DFT results

SCAN run on Ba2AlTaO6 (Fm-3m) finished: electron effective mass = 0.93 m0
DFT (r2SCAN) run on tetragonal lithium sodium gold oxide (Li2NaAuO) (P4/mmm) finished: electron effective mass = 0.33 m0